Simulation summary

Task: estimate the r2SCANh result for Bi8GaIr7O32 in P1.
Answer: density 9.96 g/cm³ and energy above competing phases 55 meV/atom